Calculated properties

Within r2SCAN, tetragonal Li2 Pd2 Zn1 (I4/mmm) is found to have a volume of 14.2 A^3/atom.